compound & system & theory & remark & result \\
\hline
MoO2Br2 adsorbed on Mo(110) with a precoverage of 10.7 NH nm⁻² & 1.12 nm² cell & r2SCAN+rVV10//rev-vdW-DF2 & the same calculation in rev-vdW-DF2 missed its lab check on clean surfaces; the layer rearranges into a higher form than its reference, and a lower one may exist; it may split as it lands & ΔE_ads relative to the clean surface (positive = weaker adsorption) 2.78 eV \\
N2H4(ads) on clean Ir(111) & coverage 0.98 per nm², intact & r2SCAN+rVV10 & - & shortest N(adsorbate)-Ir(surface) bond length 2.14 angstrom; largest Δr(N–N) upon adsorption 0.044 angstrom; largest adsorption-induced change in N-H bond length 0.008 angstrom \\